Computed values

SrCoSb₂S₅ [P2₁/c] was studied in r2SCAN, where its atomic volume equals 24.8 Å³ per atom.